We ran PBEsol on the (11-20) ordered Cd0.75Hg0.25Te surface in P3m1 (film thickness 9.2 Å) and found that its electron affinity χ is 3.92 eV.
When a freestanding sheet of SrThBr6 in Pmma (2-layer) is calculated with r²SCAN+rVV10, the electron affinity χ is 4.12 eV.
When a sheet of CrS2 in R3m (4 layers) is calculated with r²SCAN+D3(BJ) (remark: doubtful), the electron affinity χ is 5.21 eV.
When a freestanding sheet of GeI2 in P-3m1 (4-layer) is calculated with TASK, the electron affinity χ is 3.08 eV.
When the (11-20) surface of Ca2SF2 in P-3m1 (9.7 Å film) is calculated with r2SCAN, the electron affinity χ is 1.22 eV.
We ran PBEsol on the (010) Cu2CdGeSSe3 surface in Cm (film thickness 12.0 Å) and found that its electron affinity χ is 4.68 eV.
We ran HISS on the (11-20) RbLi2BiCl6 surface in R-3 (film thickness 9.9 Å) (remark: doubtful: the cell's symmetry or starting geometry may have kept it from a lower structure) and found that its electron affinity χ is 3.39 eV.
We ran rev-vdW-DF2 on the (10-11) SrBi2O6 surface in P63/mcm (film thickness 8.8 Å) and found that its electron affinity χ is 6.58 eV.
When an antimony substitutional on selenium (site 3 of 3) in a sheet of ordered InSe0.75S0.25 (1 in every 12 substituted) is calculated with PBEsol (remark: doubtful), the electron affinity χ is 5.57 eV.
We ran HSE06 on the (11-20) surface of Cd4HgSTe4 in R3m (9.0 Å film) and found that its electron affinity χ is 3.85 eV.
We ran HSE06 on the (001) pyrite-type FeTe2 surface (film thickness 15.4 Å) (remark: doubtful: this k-mesh is coarse for a metal) and found that its electron affinity χ is 4.40 eV.
When the (11-20) Cd3HgZnS5 surface in R3m (film thickness 6.1 Å) is calculated with PBEsol, the electron affinity χ is 4.23 eV.
We ran PBEsol on the (110) surface of Cs5F4Cl in C2/m (8.1 Å film) and found that its electron affinity χ is 0.90 eV.
We ran HSE06 on the (100) paramontroseite VO2 surface in Pnma (film thickness 4.6 Å) (remark: doubtful) and found that its electron affinity χ is 5.87 eV.
When the (11-20) ordered Na0.5Li0.5O surface in P63/mmc (film thickness 4.9 Å) is calculated with r2SCAN, the electron affinity χ is 1.55 eV.
When a freestanding sheet of ScOCl is calculated with PBEsol, the electron affinity χ is 4.03 eV.
We ran AM05 on the (010) LuHOSe surface in P21/m (film thickness 3.9 Å) and found that its electron affinity χ is 1.87 eV.
When the (110) CsZnI3 surface in C2/m (film thickness 8.2 Å) is calculated with LDA, the electron affinity χ is 2.04 eV.
When the (100) K2TlBr3 surface in Immm (film thickness 9.3 Å) is calculated with PBEsol, the electron affinity χ is 1.65 eV.
When the (11-20) surface of MgPbSSe in P-6m2 (4.0 Å film) is calculated with HISS, the electron affinity χ is 3.08 eV.
When the (001) ordered Cd0.5Hg0.5Te surface in Pnma (film thickness 12.0 Å) is calculated with HSE12s, the electron affinity χ is 3.63 eV.
When the (010) K2PbSn2Se4 surface in C2/m (film thickness 6.2 Å) is calculated with HISS+SOC, the electron affinity χ is 3.42 eV.
When the (001) RbK2H2F surface in I4/mmm (film thickness 8.4 Å) is calculated with LDA, the electron affinity χ is 1.01 eV.
When the (100) Mg2TaN3 surface in Cmc21 (film thickness 5.1 Å) is calculated with r2SCAN, the electron affinity χ is 1.96 eV.